DFT results

## trigonal In2 Sb2 Te1 Zn1 (P3m1, #156)
r²SCAN+rVV10 results
calculated energy gap: 0.0 eV

## InAlSe2S (I41/amd)
r²SCAN+rVV10 results
calculated energy gap: 1.0 eV

## monoclinic Al1 Fe1 Ni2 O8 V2 (C2/m, #12), start: HSE06
DFT (HSE06) results
HSE06 starting-point band gap for G0W0: 2.12 eV

## Nb9VO25 (I-4)
r²SCAN+rVV10 results
crystal density: 4.52 g/cc
E_compound − E_competing phases: 5 meV per atom
cohesive energy per atom: 6.78 eV/atom

## orthorhombic As1 K3 S4 (Pnma, #62), (010) facet
r2SCAN results
surface energy σ: 0.2 J m-2

## orthorhombic C2 N4 Na1 Ti1 (Pbcn, #60)
r2SCAN results
volume: 12 Å³ per atom

## tetragonal C1 Co1 F1 O3 (P4/nmm, #129)
r²SCAN+U+rVV10 results
largest local moment: 2.83 Bohr magnetons
magnetisation μ0M: 0.00 T
energy of the lowest non-ferromagnetic order relative to the ferromagnetic state: -183 meV per magnetic atom

## triclinic Be7 Cr14 Ni8 O40 Sn2 (P1, #1)
r2SCAN results
enthalpy of formation: -2.2 eV/atom

## orthorhombic F1 K1 Mn1 Mo1 O4 (Pna2₁, #33)
HSE06 results
calculated energy gap: 3.4 eV

## monoclinic Mn1 Mo1 O6 (Pc, #7), double counting: following, bands: pbesol, kelvin: 600
PBEsol+DMFT at 600 K, paramagnetic results
DMFT-calculated electronic gap of the paramagnet: 0.0 eV
DMFT mass enhancement: 1.62
Sommerfeld coefficient γ per formula unit from DMFT: 20.1 mJ/(mol K²)
long-time μ_loc (DMFT): 0.80 Bohr magnetons
DMFT local moment μ_loc (instantaneous): 1.96 Bohr magnetons

## orthorhombic Ag2 Se3 Si1 (Imm2, #44)
the learned potential PET-MAD, at its own relaxed structure and not DFT's results
equilibrium volume predicted by a machine-learned interatomic potential: 24.54 Å³ per atom
MLIP formation energy (MLIP-relaxed structures): -0.299 eV/atom
machine-learned force field energy above the hull of competing phases at MLFF-optimised geometries: 56 meV per atom

## rhombohedral S1 Sb2 Tl2 (R3̄m, #166)
r²SCAN+rVV10 results
magnetic moment: 0.0 Bohr magnetons per atom